Simulation summary

r2SCAN meta-GGA gives Nb₂Al₂Sr₃BaO₁₂ (space group I4mm, no. 107) (remark: doubtful: the cell and its end members may not have kept one structure) an energy of mixing from Sr2AlNbO6 and Ba2AlNbO6 in the P4/mmm structure of 2.839 meV/atom.